Calculated properties

a singly coordinated O bonded to one Hf near the a-HfO2/monolayer WSe2 interface (1.2 Å into the amorphous HfO2 from interface 1, total charge 0, reaction: O-H + H′2 → O-H′ + HH′) was studied in r²SCAN+rVV10 (remark: one path at one site in one model; more than one step, with one saddle converged; not checked against measurements), where its transition-state energy relative to the isolated neutral passivated site and gas-phase H2 equals 0.61 eV.